Simulation summary

cubic AlNi (space group Pm-3m), freestanding 1.29 nm (100) film, thickness 9 atomic layers, two Al-terminated surfaces, plus an ordered top-side O adlayer, areal density 6.1 at./nm², T = 300 K, I ∥ [011]; PBEsol on rescaled r²SCAN geometries (remark: not checked against measurements); ballistic conductance normalised to width: 13.9 G₀/nm; ballistic conductance per unit area: 0.838 ×10¹⁵ S/m²; ballistic G/A as a fraction of the bulk value: 0.812; conductivity normalised by its bulk value at the same constant τ: 0.636; ballistic conductance relative to the clean film along the same crystal direction: 0.863
cubic ScAl3 (space group Pm-3m), freestanding 1.02 nm (100) film, thickness 5 atomic layers, two Al-terminated surfaces, plus an ordered top-side N adlayer, areal density 6 at./nm², T = 300 K, I ∥ [011]; RPBE on rescaled r²SCAN geometries (remark: not checked against measurements); ballistic conductance per unit width for a Fermi level shift of -0.2 eV: 6.93 G₀/nm; ballistic conductance per unit width for a Fermi level shift of -0.1 eV: 6.65 G₀/nm; ballistic conductance per unit width for a Fermi level shift of +0.1 eV: 5.07 G₀/nm; ballistic conductance per unit width for a Fermi level shift of +0.2 eV: 4.72 G₀/nm
cubic AlIr (space group Pm-3m), freestanding 0.45 nm (100) film, 3 atomic layers, Al-terminated on both sides, T = 300 K, transport along [011]; r2SCAN meta-GGA (remark: not checked against measurements); ballistic conductance per unit width for a Fermi level shift of -0.2 eV: 4.00 G₀/nm; ballistic conductance per unit width for a Fermi level shift of -0.1 eV: 4.43 G₀/nm; ballistic conductance per unit width for a Fermi level shift of +0.1 eV: 5.72 G₀/nm; ballistic conductance per unit width for a Fermi level shift of +0.2 eV: 6.04 G₀/nm
Ru (space group P63/mmc), free-standing 1.49 nm thick (0001) film, 7 atomic layers, 300 K, current along [11-20]; PBEsol + non-self-consistent spin-orbit coupling on rescaled r²SCAN geometries (remark: not checked against measurements); ballistic conductance per unit width for a Fermi level shift of -0.2 eV: 29.5 G₀/nm; ballistic conductance per unit width for a Fermi level shift of -0.1 eV: 31.2 G₀/nm; ballistic conductance per unit width for a Fermi level shift of +0.1 eV: 29.6 G₀/nm; ballistic conductance per unit width for a Fermi level shift of +0.2 eV: 29.7 G₀/nm
cubic AlRu (space group Pm-3m), freestanding 1.9 nm (110) film, thickness: 9 atomic layers, top-side adsorbate: ordered N at 7.9 atoms/nm², temperature: 300 K, transport direction: [001]; PBEsol on rescaled r²SCAN geometries (remark: not checked against measurements); ballistic conductance per unit width for a Fermi level shift of -0.2 eV: 26.7 G₀/nm; ballistic conductance per unit width for a Fermi level shift of -0.1 eV: 27.4 G₀/nm; ballistic conductance per unit width for a Fermi level shift of +0.1 eV: 23.1 G₀/nm; ballistic conductance per unit width for a Fermi level shift of +0.2 eV: 20.4 G₀/nm
cubic AlCo (space group Pm-3m), freestanding 1.2 nm (110) film, thickness: 6 atomic layers, top-side adsorbate: ordered O at 8.9 atoms/nm², temperature: 300 K, transport direction: [1-10]; RPBE on rescaled PBEsol geometries (remark: not checked against measurements); ballistic conductance per unit width for a Fermi level shift of -0.2 eV: 5.60 G₀/nm; ballistic conductance per unit width for a Fermi level shift of -0.1 eV: 5.09 G₀/nm; ballistic conductance per unit width for a Fermi level shift of +0.1 eV: 4.57 G₀/nm; ballistic conductance per unit width for a Fermi level shift of +0.2 eV: 5.20 G₀/nm
cubic Ir (space group Fm-3m), freestanding 2.31 nm (100) film, [001] transport, 12 ML slab, 300 K; PBEsol on rescaled r²SCAN geometries (remark: not checked against measurements); ballistic conductance normalised to width: 50.6 G₀/nm; ballistic conductance per unit area: 1.70 ×10¹⁵ S/m²; ballistic G/A as a fraction of the bulk value: 0.828; conductivity normalised by its bulk value at the same constant τ: 0.666
tetragonal TaP (space group I41md), freestanding 0.43 nm (112) film, 4-atomic-layer slab, asymmetrically terminated, topmost layer Ta, 300 K, J ∥ [1-10]; r2SCAN meta-GGA (remark: not checked against measurements); ballistic conductance per unit width for a Fermi level shift of -0.2 eV: 2.57 G₀/nm; ballistic conductance per unit width for a Fermi level shift of -0.1 eV: 0.943 G₀/nm; ballistic conductance per unit width for a Fermi level shift of +0.1 eV: 0.830 G₀/nm; ballistic conductance per unit width for a Fermi level shift of +0.2 eV: 1.67 G₀/nm
cubic AlMo3 (space group Pm-3n), freestanding 0.93 nm (100) film, slab of 7 atomic layers with two Al/Mo-terminated surfaces, conduction at 300 K along the in-plane <100> axis of higher conductivity; PBEsol + non-self-consistent spin-orbit coupling on rescaled r²SCAN geometries (remark: not checked against measurements); ballistic conductance per unit width for a Fermi level shift of -0.2 eV: 7.69 G₀/nm; ballistic conductance per unit width for a Fermi level shift of -0.1 eV: 7.72 G₀/nm; ballistic conductance per unit width for a Fermi level shift of +0.1 eV: 6.66 G₀/nm; ballistic conductance per unit width for a Fermi level shift of +0.2 eV: 7.26 G₀/nm
cubic Rh (space group Fm-3m), freestanding 0.38 nm (100) film, [011] transport, 2 ML slab, 300 K; RPBE on rescaled r²SCAN geometries (remark: not checked against measurements; functionals differ widely on its moments); ballistic conductance normalised to width: 10.8 G₀/nm; ballistic conductance per unit area: 2.17 ×10¹⁵ S/m²; ballistic G/A as a fraction of the bulk value: 0.960; conductivity normalised by its bulk value at the same constant τ: 0.647; percentage of ballistic conductance carried by majority-spin electrons: 42 %
cubic AlRh (space group Pm-3m), freestanding 0.63 nm (110) film, thickness: 3 atomic layers, top-side adsorbate: ordered N at 8 atoms/nm², temperature: 300 K, transport direction: [001]; RPBE on rescaled r²SCAN geometries (remark: not checked against measurements; functionals differ widely on its moments); ballistic conductance per unit width for a Fermi level shift of -0.2 eV: 7.38 G₀/nm; ballistic conductance per unit width for a Fermi level shift of -0.1 eV: 6.77 G₀/nm; ballistic conductance per unit width for a Fermi level shift of +0.1 eV: 6.72 G₀/nm; ballistic conductance per unit width for a Fermi level shift of +0.2 eV: 5.64 G₀/nm
orthorhombic NiSi (space group Pnma), freestanding 0.77 nm (100) film, 12-atomic-layer slab, both surfaces Si-terminated, unrelaxed spacing of 0.87 Å to the subsurface Ni layer, ordered N adlayer (5.4 atoms/nm²) on the top surface, T = 300 K, transport along [010]; RPBE on rescaled r²SCAN geometries (remark: not checked against measurements; partly reconstructed from the ideal cut); ballistic conductance per unit width for a Fermi level shift of -0.2 eV: 5.68 G₀/nm; ballistic conductance per unit width for a Fermi level shift of -0.1 eV: 5.15 G₀/nm; ballistic conductance per unit width for a Fermi level shift of +0.1 eV: 7.08 G₀/nm; ballistic conductance per unit width for a Fermi level shift of +0.2 eV: 6.79 G₀/nm
hexagonal MoP (space group P-6m2), freestanding 0.84 nm (10-10) film, 6 atomic layers thick, different top and bottom surfaces, ordered adsorption of N (9.7 atoms/nm²) on the P-terminated top only, conduction along [0001] at 300 K; PBEsol on rescaled r²SCAN geometries (remark: not checked against measurements); ballistic conductance normalised to width: 6.79 G₀/nm; ballistic conductance per unit area: 0.630 ×10¹⁵ S/m²; ballistic G/A as a fraction of the bulk value: 0.831; conductivity normalised by its bulk value at the same constant τ: 0.873; ballistic conductance relative to the clean film along the same crystal direction: 0.783
cubic Ta (space group Im-3m), freestanding 2.98 nm (100) film, [001] transport, 18 ML slab, 300 K; r2SCAN meta-GGA (remark: not checked against measurements); ballistic conductance normalised to width: 52.0 G₀/nm; ballistic conductance per unit area: 1.35 ×10¹⁵ S/m²; ballistic G/A as a fraction of the bulk value: 0.769; conductivity normalised by its bulk value at the same constant τ: 0.666
hexagonal TaN (space group P-6m2), freestanding 1.01 nm (0001) film, 7 atomic layers, Ta-terminated on both sides, T = 300 K, transport along [1-100]; PBEsol + non-self-consistent spin-orbit coupling on rescaled r²SCAN geometries (remark: not checked against measurements; functionals differ widely on its moments); ballistic conductance per unit width for a Fermi level shift of -0.2 eV: 9.97 G₀/nm; ballistic conductance per unit width for a Fermi level shift of -0.1 eV: 9.13 G₀/nm; ballistic conductance per unit width for a Fermi level shift of +0.1 eV: 6.92 G₀/nm; ballistic conductance per unit width for a Fermi level shift of +0.2 eV: 5.68 G₀/nm
cubic Al (space group Fm-3m), freestanding 1.15 nm (111) film, thickness: 5 atomic layers, top-side adsorbate: ordered O at 7.3 atoms/nm², temperature: 300 K, transport direction: [1-21]; RPBE on rescaled r²SCAN geometries (remark: not checked against measurements); ballistic conductance normalised to width: 13.4 G₀/nm; ballistic conductance per unit area: 0.885 ×10¹⁵ S/m²; ballistic G/A as a fraction of the bulk value: 0.597; conductivity normalised by its bulk value at the same constant τ: 0.362; ballistic conductance relative to the clean film along the same crystal direction: 0.643
cubic CoSi2 (space group Fm-3m), freestanding 1.84 nm (111) film, 18-atomic-layer slab, both surfaces Si-terminated, unrelaxed spacing of 0.77 Å to the subsurface Co layer, ordered H adlayer (8.2 atoms/nm²) on the top surface, T = 300 K, transport along [10-1]; r2SCAN meta-GGA (remark: not checked against measurements); ballistic conductance per unit width for a Fermi level shift of -0.2 eV: 17.5 G₀/nm; ballistic conductance per unit width for a Fermi level shift of -0.1 eV: 16.4 G₀/nm; ballistic conductance per unit width for a Fermi level shift of +0.1 eV: 15.3 G₀/nm; ballistic conductance per unit width for a Fermi level shift of +0.2 eV: 14.3 G₀/nm
cubic Ag (space group Fm-3m), freestanding 1.85 nm (100) film, [001] transport, 9 ML slab, 300 K; PBEsol + non-self-consistent spin-orbit coupling on rescaled r²SCAN geometries (remark: not checked against measurements); ballistic conductance per unit width for a Fermi level shift of -0.2 eV: 19.1 G₀/nm; ballistic conductance per unit width for a Fermi level shift of -0.1 eV: 19.0 G₀/nm; ballistic conductance per unit width for a Fermi level shift of +0.1 eV: 19.9 G₀/nm; ballistic conductance per unit width for a Fermi level shift of +0.2 eV: 20.5 G₀/nm
cubic RuSi (space group Pm-3m), freestanding 0.76 nm (111) film, 9 atomic layers, Si-terminated on both sides, T = 300 K, transport along [10-1]; r2SCAN meta-GGA (remark: not checked against measurements); ballistic conductance normalised to width: 6.34 G₀/nm; ballistic conductance per unit area: 0.649 ×10¹⁵ S/m²; ballistic G/A as a fraction of the bulk value: 1.51; conductivity normalised by its bulk value at the same constant τ: 0.856
TiN (space group Fm-3m), free-standing 0.61 nm thick (111) film, 5 atomic layers, both faces Ti-terminated, 300 K, current along [10-1]; r2SCAN meta-GGA (remark: not checked against measurements; magnetic here, unlike the bulk, perhaps spuriously); ballistic conductance normalised to width: 4.97 G₀/nm; ballistic conductance per unit area: 0.630 ×10¹⁵ S/m²; ballistic G/A as a fraction of the bulk value: 0.502; conductivity normalised by its bulk value at the same constant τ: 0.228; percentage of ballistic conductance carried by majority-spin electrons: 17 %
tetragonal Al2Cu (space group I4/mcm), freestanding 0.8 nm (100) film, 8 atomic layers, Al termination on both faces, as-cut d_12 = 1.09 Å to the subsurface Al layer, ordered F overlayer on the top face, coverage 3.5 atoms nm⁻², T = 300 K, I ∥ [010]; r2SCAN meta-GGA (remark: not checked against measurements); ballistic conductance per unit width for a Fermi level shift of -0.2 eV: 7.51 G₀/nm; ballistic conductance per unit width for a Fermi level shift of -0.1 eV: 7.41 G₀/nm; ballistic conductance per unit width for a Fermi level shift of +0.1 eV: 7.94 G₀/nm; ballistic conductance per unit width for a Fermi level shift of +0.2 eV: 7.83 G₀/nm
VSi2 (space group P6222), free-standing 0.84 nm thick (0001) film, 4 atomic layers, 300 K, current along [10-10]; RPBE on rescaled r²SCAN geometries (remark: not checked against measurements); ballistic conductance per unit width for a Fermi level shift of -0.2 eV: 4.23 G₀/nm; ballistic conductance per unit width for a Fermi level shift of -0.1 eV: 3.71 G₀/nm; ballistic conductance per unit width for a Fermi level shift of +0.1 eV: 4.79 G₀/nm; ballistic conductance per unit width for a Fermi level shift of +0.2 eV: 4.69 G₀/nm
tetragonal MoSi2 (space group I4/mmm), freestanding 0.78 nm (001) film, 6-atomic-layer slab, both surfaces Si-terminated, unrelaxed spacing of 1.29 Å to the subsurface Mo layer, ordered O adlayer (9.7 atoms/nm²) on the top surface, T = 300 K, transport along [010]; PBEsol on rescaled r²SCAN geometries (remark: not checked against measurements; partly reconstructed from the ideal cut); ballistic conductance per unit width for a Fermi level shift of -0.2 eV: 4.11 G₀/nm; ballistic conductance per unit width for a Fermi level shift of -0.1 eV: 3.82 G₀/nm; ballistic conductance per unit width for a Fermi level shift of +0.1 eV: 3.59 G₀/nm; ballistic conductance per unit width for a Fermi level shift of +0.2 eV: 5.04 G₀/nm
NbSi2 (space group P6222), free-standing 0.37 nm thick (10-10) film, 5 atomic layers, both faces Si-terminated and cut 0.66 Å above the next Si layer, 300 K, current along [0001]; PBEsol + non-self-consistent spin-orbit coupling on rescaled r²SCAN geometries (remark: not checked against measurements); ballistic conductance normalised to width: 1.56 G₀/nm; ballistic conductance per unit area: 0.329 ×10¹⁵ S/m²; ballistic G/A as a fraction of the bulk value: 0.937; conductivity normalised by its bulk value at the same constant τ: 0.885